| formula | space group | theory | remark | formation energy of the most stable exchange antisite pair [eV] |
|---|---|---|---|---|
| La6ZnSb15 | Imm2 | r2SCAN+rVV10 | another defect is cheaper | 1.17 |
| Heusler Rh2MnGe | Fm-3m | r²SCAN | - | 0.98 |